formula  symmetry  system  theory  remark  surface energy per unit area [J/m^2]
TlBa5I4  I4/m  (001) surface  r2SCAN  -  0.27
Pd2InGa  P63/mmc  (0001) surface  r2SCAN  -  1.18
Bi2MoO6  Pca2_1, No. 29  (120)-oriented surface  r2SCAN+rVV10  perhaps lowered by a distortion  0.85
CaLaCrMoO6  Pc, No. 7  (110)-oriented surface  r2SCAN  may be polar  1.50
TaZnAl  Cmcm, No. 63  (131)-oriented surface  r2SCAN  -  2.30
CsSn6Te8  P-3, No. 147  (10-10)-oriented surface  r2SCAN+rVV10  -  0.30
InGa2Te3  C2/m, No. 12  (20-1)-oriented surface  r2SCAN+rVV10  -  0.27
Nb2InC MAX phase  P6_3/mmc, No. 194  (10-12)-oriented surface  r2SCAN  -  2.06
3R-CaSi2  -  (0001)-oriented surface  r2SCAN+rVV10  -  1.34
Mg2AsN3  Cmc2_1, No. 36  (001)-oriented surface  r2SCAN+rVV10  may be polar  1.95
Cd3SiO5  P4/nmm, No. 129  (201)-oriented surface  r2SCAN  -  1.07
ZrPdSb  Pnma, No. 62  (210)-oriented surface  r2SCAN  -  1.02
BaPt  P6_3/mmc, No. 194  (10-10)-oriented surface  r2SCAN+rVV10  -  0.74
wurtz-stannite Ag2CdSiS4  -  (010)-oriented surface  r2SCAN+rVV10  -  0.35
Bi2ScS4Br  P2_1/m, No. 11  (001)-oriented surface  r2SCAN+rVV10  -  0.20
AcHg6  P4/mmm, No. 123  (001)-oriented surface  r2SCAN  -  0.41
Pd4AuB  C2/m, No. 12  (20-3)-oriented surface  r2SCAN  -  1.55
Sr2Cd15Sn2  R-3m, No. 166  (02-21)-oriented surface  r2SCAN  -  0.63
ZnSiAsP  I2_12_12_1, No. 24  (013)-oriented surface  r2SCAN+rVV10  -  1.08
CaNbO4  P2_1/c, No. 14  (100)-oriented surface  r2SCAN  may be polar  0.90
KB6  Pm-3m, No. 221  (111)-oriented surface  r2SCAN  -  1.49
Nb11W5  Pm-3m, No. 221  (210)-oriented surface  r2SCAN  -  2.83
YPt2In  P6_3/mmc, No. 194  (21-30)-oriented surface  r2SCAN  -  1.38
Sc8TiN6  R-3, No. 148  (2-1-16)-oriented surface  r2SCAN  -  1.35
Sc2CuGa8  P4/mmm  (100) surface  r2SCAN  -  0.97
NiNb2O6  P42/mnm  (100) surface  r2SCAN+U  -  1.09
ScNi4In  F-43m, No. 216  (100)-oriented surface, no spin  r2SCAN+rVV10  -  2.19
Sc4Sb3S  Cmmm  (010) surface  PBEsol  -  0.60
Bi2OF4  C2/c, No. 15  (100)-oriented surface  r2SCAN+rVV10  -  0.49
K2SrTi10O22  Cm, No. 8  (201)-oriented surface  r2SCAN  -  0.94
Zr4In5  I4/mmm, No. 139  (411)-oriented surface  r2SCAN  -  1.30
Nb3Au  Pm-3n  (100) surface  r2SCAN  -  2.34